| Crystal | Method | Remark | Thermochemical threshold energy at 0 K [eV] |
|---|---|---|---|
| gas-phase dissociative attachment (e + SiCl2(OH)2 → OH⁻ + SiCl2(OH)) | B2GP-PLYP-D3(BJ)//ωB97X-D3(BJ) | not checked against measurements | 3.86 |
| gas-phase dissociative ionization e⁻ + Mo(allyl)(CO) → Mo(CO) + allyl⁺ + 2 e⁻ | PBE0-D3(BJ)//ωB97X-D3(BJ) | not checked against measurements; a ground state's spin is unsure | 11.05 |